Q: What does Meep, on r2SCAN with the gap of HSE06 give for Hf₂Pt₂InSb (I4̄2d)?
A: The wire-grid polarization extinction ratio (PER) at 365 nm is 48.4 dB and the transmittance of the wire-grid polarizer at 365 nm is 60 %.

Task: estimate the Meep, on r2SCAN+U result for Zr₇Ti₂O₉ (P6̄2m).
Answer: wire-grid polarization extinction ratio (PER) at 365 nm 25.2 dB and transmittance of the wire-grid polarizer at 365 nm 66 %

Q: What does Meep, on r2SCAN with the gap of HSE06 give for luzonite-type In₀.₂₅Ga₀.₇₅N?
A: The wire-grid polarization extinction ratio (PER) at 365 nm is 4.1 dB and the transmittance of the wire-grid polarizer at 365 nm is 87 %.

Q: What does Meep, on r2SCAN give for Ti₄C₂ON (R3̄m)?
A: The wire-grid polarization extinction ratio (PER) at 365 nm is 24.6 dB and the transmittance of the wire-grid polarizer at 365 nm is 66 %.

Task: estimate the Meep, on r2SCAN+rVV10 with the gap of HSE06 result for SiSe (Cmc21).
Answer: wire-grid polarization extinction ratio (PER) at 365 nm 5.6 dB and transmittance of the wire-grid polarizer at 365 nm 87 %